Calculated properties

* Ta3VCr7Al [No. 156]: DFT-PBEsol mean density of states in a window of roughly ±0.4 eV centred on EF 0.835 states/eV per atom
* Mn2FeC6N6 [No. 162], neutral missing Mn atom (V_Mn), 30-atom supercell: hybrid DFT (HSE06) computed HOMO-LUMO energy gap ΔEHL 2.074 eV, net μ_spin per cell 3 μ_B, highest spin moment of any atom 4.393 μ_B
* La8Zn [No. 139], (110) facet, 7.5 Å thick layer: DFT (r2SCAN) E_surf 0.73 J/m²
* RuCu3Zn4 [No. 123], neutral missing Zn atom (V_Zn), 32-atom supercell: hybrid DFT (HSE06) mean density of states in a window of roughly ±0.4 eV centred on EF 0.261 states/eV per atom
* V4MoIr5 [No. 123], (110) facet, 7.7 Å thick layer: DFT (r2SCAN) computed band gap 0.00 eV
* UMoC2 [No. 62], (001) facet, 11.0 Å thick layer: DFT-PBEsol E_vac − EF 4.80 eV
* ZrPd14Au [No. 123]: hybrid DFT (HSE06) mean density of states in a window of roughly ±0.4 eV centred on EF 0.810 states/eV per atom
* SnSeO5 [C2/c]: hybrid DFT (HSE06) 50th-percentile optical transition energy 11.35 eV
* Ti3SiN2 [No. 194]: hybrid DFT (HSE06) mean density of states in a window of roughly ±0.4 eV centred on EF 0.293 states/eV per atom
* Pd7CuP2 [No. 139], (100) facet, 7.8 Å thick layer: BEEF-vdW (remark: doubtful: it includes the strain energy of another functional's geometry) E_surf 1.14 J/m²
* SrMg2Rh [No. 63], In atom occupying a Mg lattice site (In_Mg), 1 out of 16: DFT-PBEsol mean density of states in a window of roughly ±0.4 eV centred on EF 0.523 states/eV per atom
* Sc2RhPd [No. 123], (110) facet, 6.8 Å thick layer: DFT (r2SCAN) average nearest-neighbor distance 2.729 Å, distance between the top and bottom atomic planes of the slab 4.616 Å, shortest nearest-neighbor distance 2.635 Å
* FeCo2Al3 [No. 123], (101) facet, 5.4 Å thick layer: PBEsol+DMFT largest lasting magnetic moment of any d shell in the paramagnetic regime 1.789 μ_B, maximum instantaneous local moment of a d shell 2.310 μ_B, quasiparticle mass enhancement 3.224
* Al3B2P4As [No. 8], In atom occupying an Al lattice site (In_Al) (next to 1 As and 3 P), 1 out of 21: B3LYP computed maximum gap around the Fermi energy 1.997 eV, computed HOMO-LUMO energy gap ΔEHL 1.997 eV
* Hf4Ti8Bi3Sb [No. 8]: PET-MAD-S 1.6 (machine-learned potential) isotropic shear modulus μ (Hill approximation) 37.90 GPa, Hill Young's modulus EH 100.8 GPa, ω_max(Γ) of the simulation cell 280.7 cm^-1, ΔE_mix vs. Cmcm HfTi2Sb and Cmcm HfTi2Bi 2.933 meV per atom, Poisson's ratio νH in the Hill approximation 0.330, longitudinal wave speed cL in a polycrystal 3.977 km/s
* Ta2Mo3S5Se5 [No. 8]: HSE06+D3(BJ) computed band gap 0.00 eV
* SnPtS2Te2 [No. 6], neutral Sn antisite on the S site (Sn_S) (next to 1 Pt and 2 Sn), 24-atom supercell, elemental reference states: r2SCAN+rVV10+SOC (remark: doubtful: it includes the strain energy of another functional's geometry) energy of formation 1.10 eV
* LaAl2Si2 [No. 164]: DFT-PBEsol mean density of states in a window of roughly ±0.4 eV centred on EF 0.351 states/eV per atom
* HfNbO4 [No. 113], neutral missing Nb atom (V_Nb), 24-atom supercell: HISS+SOC (remark: doubtful: a missing or small moment may come from starting with too little spin, or none) mean density of states in a window of roughly ±0.4 eV centred on EF 0.238 states/eV per atom
* WTiSiC3 [No. 156]: hybrid DFT (HSE06) mean density of states in a window of roughly ±0.2 eV centred on EF 0.294 states/eV per atom
* Heusler TiCo2Al [No. 225], W atom occupying a Ti lattice site (W_Ti), 1 out of 8: rev-vdW-DF2 mean density of states in a window of roughly ±0.4 eV centred on EF 0.611 states/eV per atom, spin polarization ratio near the Fermi energy 34.13 %, net μ_spin per cell 9.832 μ_B, highest spin moment of any atom 0.707 μ_B
* NaRhSe2 [R-3m]: PBEsol+DMFT largest lasting magnetic moment of any d shell in the paramagnetic regime 0.014 μ_B, maximum instantaneous local moment of a d shell 1.161 μ_B
* NbRu3Co2Al4 [No. 99]: DFT-PBEsol heat of formation -0.55 eV/atom
* YMn2PN [Cmcm], (100) surface, 5.4 Å film: SOGGA mean density of states in a window of roughly ±0.2 eV centred on EF 1.048 states/eV per atom, spin polarization ratio near the Fermi energy -3.46 %, highest spin moment of any atom 2.969 μ_B